Simulation summary

r2SCAN with half a core hole run on amorphous oxide with a metal composition of In:Ga:Zn = 3:2:1, O atom (of a hydroxyl; neighbours Ga at 2.02 Å (which has 5 O), In at 2.17 Å (6 O), In at 2.21 Å (6 O); H at 0.994 Å; 0.99 Å from the defect) at interstitial H (charge +1; as a hydroxyl; nearest metals Ga at 2.4 Å, Ga at 2.6 Å, Ga at 2.6 Å, In at 2.6 Å and In at 2.9 Å), 1 eV broadening, energy scale calibrated to ZnO's measured peak (remark: such values missed their lab check; a learned potential made the glass) finished: E_onset (O K-edge, σ = 0.25 Mb) = 533.73 eV, O K-edge XAS centroid (528–548 eV) = 540.60 eV, O K-edge XANES peak energy (peak 1 of 4) = 535.5 eV, absorption peak position E_peak at the O K edge (peak 2 of 4) = 538.0 eV, E_peak (O K-edge absorption, peak 3 of 4) = 540.9 eV, O K-edge XANES peak energy (peak 4 of 4) = 542.6 eV
DFT (r2SCAN) run on cubic SrTiO3 [Pm-3m], Bi on Ti's site (remark: this charge state isn't settled) finished: Q_Bader(Bi), q = +1 = 2.70 e, Q_Bader(Bi), q = -1 = 2.00 e
r2SCAN-D4//ωB97X-D3(BJ) run on gaseous AsH(NEt2)2, name: bis(diethylamino)arsine (remark: not checked against measurements; the ion is at best metastable) finished: AEA = -0.26 eV, vertical electron detachment energy of the anion = 0.81 eV
rev-vdW-DF2 run on reaction Ru(dmbd)(CO)3* → Ru(CH3C(CH2)C(CH2)CH2)(CO)3* + H* on Ru(10-15) precovered with 5.9 O per nm², 1.69 nm² cell, dmbd: 2,3-dimethylbutadiene (remark: this method missed its lab check on clean surfaces' barriers; the barrier may be too high, as the path starts above the reactants' lowest state; the layer rearranges into a higher form than its reference, and a lower one may exist; the search may have missed a lower arrangement of the layer) finished: forward activation barrier from the adsorbed reactant = 1.14 eV, transition-state level on the energy profile, with the gas-phase reactant as zero = -2.09 eV
DFT (r2SCAN) run on amorphous oxide with a metal composition of In:Ga:Zn = 1:1:4, Zn atom (bonded to 4 O at 1.91 to 2.07 Å), defect-free, quenched sample 6 (remark: such values missed their lab check; a learned potential made the glass) finished: ⁶⁷Zn NMR quadrupolar coupling parameter C_Q = 21.3 MHz, electric field gradient asymmetry parameter = 0.42
ωB97M-V//ωB97X-D3(BJ) run on Sb(tBu)Cl2 + e⁻ → SbCl2 + (CH3)3C⁻ (gas phase) (remark: not checked against measurements) finished: thermodynamic threshold energy at 0 K = 2.38 eV
TASK on r2SCAN geometries run on InSb (F-43m) with Tl on 3.12% of the In sites (4.5×10²⁰ cm⁻³), periodic array of neutral dopants, at the undoped r2SCAN+rVV10 lattice, no spin-orbit coupling (remark: not checked against measurements) finished: number of delocalized host-band carriers per dopant atom = 0.00
DD-RSH-CAM run on Al3InAs4 [P-43m, no. 215], K incorporated on the In sublattice, an ordered alloy finished: nearest-neighbour K–As distance, charge state -1 = 2.82 Å, Δr(K) from the lattice site, q = -1 = 0.57 Å, nearest-neighbour K–As distance, charge state -2 = 2.89 Å, Δr(K) from the lattice site, q = -2 = 0.60 Å
transition-state theory on rev-vdW-DF2//r2SCAN+rVV10 run on hydroxylated α-Al2O3(0001), with 15.3 bridging OH per nm², reaction O-AlBr2* + H2O → O-AlBr(OH)* + HBr (co-reactant's ligand exchange; following O-H* + AlBr3 → O-AlBr2* + HBr; the grafted Al is bonded to one O and two OH of the surface), 1.37 nm² cell (remark: r2SCAN+rVV10 missed its lab check on barriers; a lower path may exist; the products lie above the transition state; the saddle may be that of another motion) finished: base-10 logarithm of the per-site rate (s⁻¹, per free site) of barrier crossing from the gas at 1 Torr and 300 °C = 4.8, base-10 logarithm of the per-site rate (s⁻¹, per free site) of barrier crossing from the gas at 1 Torr and 400 °C = 4.6, log₁₀ of the first-order rate constant for reaction from the adsorbed state, in s⁻¹, at 100 °C = 8.0, log₁₀ of the first-order rate constant for reaction from the adsorbed state, in s⁻¹, at 200 °C = 9.2, log₁₀ of the first-order rate constant for reaction from the adsorbed state, in s⁻¹, at 300 °C = 10.0, log₁₀ of the first-order rate constant for reaction from the adsorbed state, in s⁻¹, at 400 °C = 10.6
RPBE//rev-vdW-DF2 run on the reaction Si2Cl6* → 2 SiCl3* on Co/Si-terminated CoSi(100) precovered with 3.4 CO per nm², 1.17 nm² cell (remark: any barrier to entering the layer is left out; only an estimate, as no saddle converged) finished: transition-state level on the energy profile, with the gas-phase reactant as zero = 2.22 eV
transition-state theory on r2SCAN+rVV10 run on hydroxylated monoclinic ZrO2(001), with 7.5 bridging OH per nm², reaction O-Ti(NMe2)3* + H2O → O-Ti(NMe2)2(OH)* + HNMe2 (co-reactant's ligand exchange; following O-H* + Ti(NMe2)4 → O-Ti(NMe2)3* + HNMe2; the grafted Ti is bonded to two O and one OH of the surface), 1.07 nm² cell (remark: this method missed its lab check on barriers; a higher saddle may lie on the way; a lower path may exist; the barrier may be largely the molecule's release from another site) finished: log10 of the first-order rate constant in s⁻¹ for barrier crossing from the adsorbed state at 400 °C = 0.7
rev-vdW-DF2 run on α-cristobalite SiO2(101) slab bearing 4.9 single silanols (≡Si-OH) per square nanometer of surface, band of the rock of CH3 bonded to N (mixed with the antisymmetric N-C stretch of CH3 bonded to N; the 3rd highest in wavenumber of 3 such; 2 modes per cell) at the reacting site after the step Zr-O-H* + Hf(NMe2)4 → Zr-O-Hf(NMe2)3* + HNMe2 (earlier: ZrCl4 binds at O-H and loses Cl as HCl, then H2O replaces the grafted group's Cl with OH, releasing HCl (three times)), 1.6 nm² cell (remark: not checked against measurements; the product may have lower forms) finished: IR intensity per cell with the field normal to the surface = 5.7 km/mol